Computed values

- amorphous SiO2 with 4.1 × 10¹⁴ F atoms/cm², MoOCl4 adsorbed, at a gas pressure of 10 Pa, in a 1.45 nm² simulation cell: transition-state theory on HSE06-D3(BJ)//r2SCAN+rVV10 (remark: not checked against measurements; one patch of a glass that a learned potential made; the slab has a lower form) log10 of the equilibrium fractional coverage by the intact molecule, ignoring reactions (250 °C) -5.4